orthorhombic CoAgSn₂ (Pmn2₁), (100) surface plane, 5.8 Å film / r2SCAN / density of states within about 0.2 eV of the Fermi level: 0.762 states/eV per atom
monoclinic AlInGa₄As₆ (Cm), (010) surface plane, 12.2 Å film / HSE06@PBE / calculated band gap: 1.44 eV
monoclinic Y₃LuO₆ (Cm) / PBE / mean distance from Y to its 7 nearest neighbours: 2.376 Å
monoclinic CoNiGeSi (P2₁), (001) surface plane, 9.2 Å film / MACE-MPA-0 (machine-learned potential) / surface energy: 1.07 J/m2
tetragonal SrZnNF (P4/nmm), (100) surface plane, 5.5 Å film / r2SCAN / electron affinity: 2.51 eV
wurtzite ZnSe (P63mc), (10-10) surface, 3.4 Å film / HSE06@PBE / calculated band gap: 3.30 eV; vs measured: bulk ZnSe (wurtzite, P63mc): band gap = 2.8 eV (300 K, direct)
CaFCl (P4/nmm), neutral Cl interstitial, under +0.75% of biaxial strain in the (001) plane, 24-atom cell, from the pure elements / r2SCAN (remark: doubtful: it includes the strain energy of another functional's geometry) / defect formation energy: 4.55 eV
Nb₂CAs MAX phase, neutral carbon vacancy, 32-atom cell, from the pure elements / r2SCAN / defect formation energy: 1.87 eV